Simulation summary

Q: What does CCSD(T)//ωB97X-D3(BJ) give for the gas-phase dissociation ZrCpF2 → ZrF2 + Cp (remark: not checked against measurements; a ground state's spin is unsure)?
A: The D_0 is 4.77 eV.

Q: What does B2GP-PLYP-D3(BJ)//ωB97X-D3(BJ) give for the gas-phase dissociation Ru(CO)(tBu-dad) → Ru(tBu-dad) + CO (tBu-dad: 1,4-di-tert-butyl-1,4-diazabutadiene) (remark: not checked against measurements; a ground state's spin is unsure)?
A: The D_0 is 2.86 eV.

Q: What does CCSD(T)//ωB97X-D3(BJ) give for the gas-phase dissociation SbCl2(OtBu) → SbCl(OtBu) + Cl (remark: not checked against measurements)?
A: The D_0 is 3.51 eV.

Q: What does ωB97M-V//ωB97X-D3(BJ) give for the gas-phase dissociation IrCp(vtms) → Ir(vtms) + Cp (vtms: vinyltrimethylsilane) (remark: not checked against measurements)?
A: The D_0 is 4.26 eV.